LuNbSe4 (P-6m2), -0.5% biaxial strain in the (0001) plane; PBE; electronic DOS in a window of about ±0.2 eV centered on the Fermi energy 1.035 states/eV per atom
HfTe2 (P-3m1); PBE+D3(BJ); electronic DOS in a window of about ±0.2 eV centered on the Fermi energy 0.297 states/eV per atom; average Fermi velocity 5.128 10⁵ m/s; free-carrier plasma energy in the ab plane 3.286 eV; Drude plasma energy ħω_p along the c axis 1.891 eV; product of resistivity and electron mean free path, averaged over directions 32.90 10⁻¹⁶ Ω m²; ρλ figure of merit for basal-plane transport 25.50 10⁻¹⁶ Ω m²
MgBaLi₄Si₂ (No. 25), -3.6% biaxial strain in the (100) plane; PBEsol+D3 (remark: doubtful: the average over energy may be far from the value at the Fermi level itself, and can even change the other way); electronic DOS in a window of about ±0.2 eV centered on the Fermi energy 0.162 states/eV per atom
copper(II) selenide (No. 186); PBE; electronic DOS in a window of about ±0.2 eV centered on the Fermi energy 0.719 states/eV per atom; average Fermi velocity 4.937 10⁵ m/s
CSiGe₂ (No. 160); PBEsol; electronic DOS in a window of about ±0.2 eV centered on the Fermi energy 0.122 states/eV per atom
AuPt (No. 166); WC; electronic DOS in a window of about ±0.2 eV centered on the Fermi energy 0.611 states/eV per atom; average Fermi velocity 6.255 10⁵ m/s
VTi₂Hf₂N₅ (No. 139), at 8 GPa; r2SCAN; electronic DOS in a window of about ±0.2 eV centered on the Fermi energy 0.448 states/eV per atom
SnAgLiSb₂ (No. 115); PBEsol; electronic DOS in a window of about ±0.2 eV centered on the Fermi energy 0.172 states/eV per atom
Sn3C2Ge (I-4m2), +1.5% uniaxial strain along [110]; r2SCAN+D3(BJ) (remark: doubtful); electronic DOS in a window of about ±0.2 eV centered on the Fermi energy 0.064 states/eV per atom
MoW₆ (No. 148), +1.5% biaxial strain in the (0001) plane; r2SCAN (remark: doubtful); electronic DOS in a window of about ±0.2 eV centered on the Fermi energy 0.388 states/eV per atom
HfVTiO6 (P3m1), at 10 GPa; r2SCAN; electronic DOS in a window of about ±0.2 eV centered on the Fermi energy 0.257 states/eV per atom; electron spin polarization in an energy window around EF 100 %; highest spin magnetic moment among all atomic sites 1.071 μB
Al₂CuCo (No. 123); WC; electronic DOS in a window of about ±0.2 eV centered on the Fermi energy 0.397 states/eV per atom; average Fermi velocity 5.544 10⁵ m/s; electron spin polarization in an energy window around EF 0.45 %; highest spin magnetic moment among all atomic sites 0.475 μB